| Crystal | Space group | Case | Theory | Remark | Result |
|---|---|---|---|---|---|
| Sr4Sb2N | I4/mmm | (100)-oriented surface, 7.5 Å film | r2SCAN+SOC | - | average DOS within approximately ±0.2 eV of the Fermi level 0.629 states/eV per atom |
| SnInAu2 | Pmmn | (100)-oriented surface, 8.5 Å film | HSEsol | - | average DOS within approximately ±0.2 eV of the Fermi level 0.386 states/eV per atom |
| InFe2Hf3 | P4/mmm | - | optB86b-vdW | - | average DOS within approximately ±0.2 eV of the Fermi level 0.700 states/eV per atom |
| ScPt2In | Fm-3m | (110) surface, 4.6 Å film | r2SCAN | doubtful | average DOS within approximately ±0.2 eV of the Fermi level 0.522 states/eV per atom |
| NiCr4V5 | P4/mmm | (110)-oriented surface, 8.2 Å film | HSEsol | - | average DOS within approximately ±0.2 eV of the Fermi level 0.649 states/eV per atom |
| In2Ir | I4/mcm | - | PBEsol | - | average DOS within approximately ±0.2 eV of the Fermi level 0.484 states/eV per atom |
| La6RhSn2 | P-62m | (10-10) surface, 22.0 Å film | r2SCAN | - | average DOS within approximately ±0.2 eV of the Fermi level 1.006 states/eV per atom |
| orthorhombic NiMnGe | Pnma | (010)-oriented surface, 5.4 Å film | N12 | - | average DOS within approximately ±0.2 eV of the Fermi level 0.810 states/eV per atom; spin polarization P close to the Fermi level -37.33 %; highest spin magnetic moment among all atomic sites 3.559 μ_B |
| Ni3Rh2 | - | thin (0001)-oriented layer, about 10 Å thick ({111} on the underlying cubic axes), with Cu for the outermost Ni | PBEsol | - | average DOS within approximately ±0.2 eV of the Fermi level 1.269 states/eV per atom; spin polarization P close to the Fermi level -19.20 %; highest spin magnetic moment among all atomic sites 0.757 μ_B |
| Zr5Mg4 | I4/mmm | - | LDA | - | average DOS within approximately ±0.2 eV of the Fermi level 1.080 states/eV per atom |
| Hf2Nb3TiC6 | C2/m | (100) surface, 9.5 Å film | BEEF-vdW | doubtful | average DOS within approximately ±0.2 eV of the Fermi level 0.454 states/eV per atom |
| Co | P6/mmm | (0001)-oriented surface, 8.8 Å film | r2SCAN | - | average DOS within approximately ±0.2 eV of the Fermi level 0.781 states/eV per atom; spin polarization P close to the Fermi level -67.83 %; highest spin magnetic moment among all atomic sites 2.026 μ_B; M_orb for the most magnetic atomic species 0.073 μ_B |
| TlSe-type In0.5Ga0.5Se | - | (100)-oriented surface, 12.2 Å film | TM | - | average DOS within approximately ±0.2 eV of the Fermi level 0.169 states/eV per atom |
| In2Hg2Sr | I4/mmm | - | PBEsol | - | average DOS within approximately ±0.2 eV of the Fermi level 0.362 states/eV per atom |
| Sn4Ni2Ca3 | C2/m | (010)-oriented surface, 6.8 Å film | PBEsol | - | average DOS within approximately ±0.2 eV of the Fermi level 0.647 states/eV per atom |
| Fe2CoPt2Ni | P4mm | (110) surface, 3.7 Å film | mTASK | - | average DOS within approximately ±0.2 eV of the Fermi level 0.656 states/eV per atom; spin polarization P close to the Fermi level -61.16 %; highest spin magnetic moment among all atomic sites 3.604 μ_B |
| Ni2PdCoFe2 | - | thin (100)-oriented layer, about 11 Å thick (on the ordered crystal's own axes) | r2SCAN | - | average DOS within approximately ±0.2 eV of the Fermi level 0.779 states/eV per atom; spin polarization P close to the Fermi level -65.30 %; highest spin magnetic moment among all atomic sites 3.223 μ_B |
| C14 Laves phase Os2Gd | - | (10-10)-oriented surface, 9.1 Å film | r2SCAN | doubtful | average DOS within approximately ±0.2 eV of the Fermi level 0.948 states/eV per atom; spin polarization P close to the Fermi level 26.02 %; highest spin magnetic moment among all atomic sites 7.255 μ_B |
| Au2AgZn4 | R-3m | - | PBEsol | - | average DOS within approximately ±0.2 eV of the Fermi level 0.263 states/eV per atom; GH 23.46 GPa; Young's modulus (Voigt–Reuss–Hill average) 65.79 GPa; single-crystal elastic constant C11 165.4 GPa; single-crystal elastic constant C12 110.4 GPa; single-crystal elastic constant C13 79.33 GPa |
| NiCaSi3 | I4mm | (100)-oriented surface, 6.1 Å film | HSE12s | - | average DOS within approximately ±0.2 eV of the Fermi level 0.387 states/eV per atom |
| NiAs-type SnIr | - | (010)-oriented surface, 10.3 Å film | HSE06 | - | average DOS within approximately ±0.2 eV of the Fermi level 0.259 states/eV per atom |
| Al3NiCo4 | R3m | (11-20)-oriented surface, 5.2 Å film | r2SCAN | - | average DOS within approximately ±0.2 eV of the Fermi level 0.620 states/eV per atom; spin polarization P close to the Fermi level -36.78 %; highest spin magnetic moment among all atomic sites 2.088 μ_B |
| Al5Pd2Zr | - | thin (100)-oriented layer, about 10 Å thick (on the ordered crystal's own axes), with Ga for the outermost Al | PBEsol | - | average DOS within approximately ±0.2 eV of the Fermi level 0.399 states/eV per atom |
| RuTi4 | R-3m | - | PBEsol | - | average DOS within approximately ±0.2 eV of the Fermi level 1.038 states/eV per atom; GH 68.81 GPa; Young's modulus (Voigt–Reuss–Hill average) 179.2 GPa; single-crystal elastic constant C11 236.0 GPa; single-crystal elastic constant C12 109.7 GPa; single-crystal elastic constant C13 98.91 GPa |
| AlCu3Pt4 | C2/m | (100)-oriented surface, 9.9 Å film | vdW-DF3-opt1 | - | average DOS within approximately ±0.2 eV of the Fermi level 0.368 states/eV per atom |
| CuAg4 | C2/c | (110)-oriented surface, 8.7 Å film | HISS | doubtful | average DOS within approximately ±0.2 eV of the Fermi level 0.269 states/eV per atom |
| Sc2SbTe | R3m | (11-20)-oriented surface, 4.0 Å film | rev-vdW-DF2 | - | average DOS within approximately ±0.2 eV of the Fermi level 1.002 states/eV per atom |
| MgSc2Au4In | - | (11-20) film, about 12 Å thick ({110} on the underlying cubic axes) | HSE06 | - | average DOS within approximately ±0.2 eV of the Fermi level 0.405 states/eV per atom |
| Pt2YBa | P4/mmm | (110)-oriented surface, 10.1 Å film | HSE12 | doubtful | average DOS within approximately ±0.2 eV of the Fermi level 0.384 states/eV per atom |
| GaMg2Ge | P21/m | - | HSE06 | - | average DOS within approximately ±0.2 eV of the Fermi level 0.177 states/eV per atom |
| HfYN2 | R-3m | (11-20)-oriented surface, 6.5 Å film | r2SCAN+SOC | - | average DOS within approximately ±0.2 eV of the Fermi level 0.505 states/eV per atom |
| HfScN2 | R-3m | - | r2SCAN+SOC | - | average DOS within approximately ±0.2 eV of the Fermi level 0.221 states/eV per atom; Fermi velocity averaged over the Fermi surface 8.792 10⁵ m/s |